Calculated properties

amorphous InGaZnO4 (cooled at 270 K/ps), O atom (bonded to 1 In and 2 Ga at 1.84 to 2.13 Å), defect-free, quenched sample 3 by DFT (r2SCAN) (remark: such values missed their lab check; a learned potential made the glass) -> ¹⁷O C_Q 5.82 MHz, electric field gradient asymmetry parameter 0.56